Compound & System & Theory & Remark & Activation enthalpy of diffusion in the [-101] direction, including any defect formation enthalpy [eV] & Activation enthalpy of diffusion in the [1-21] direction, including any defect formation enthalpy [eV] & Change in diffusion activation energy from bulk to boundary (direction of lowest activation energy) [eV] & Activation energy in the easiest direction minus the bulk value, plus the segregation energy [eV] \\
\hline
B diffusion along the coincidence interface of Cu(111) with Si-terminated 3C-SiC(111) & matched at 13:9 surface cells, rotated by 13.9°, SiC strained by -1.4% and -1.4% & RPBE & the same calculation in r2SCAN missed its lab check; an idealized interface & 1.19 & 1.19 & 0.31 & -0.56 \\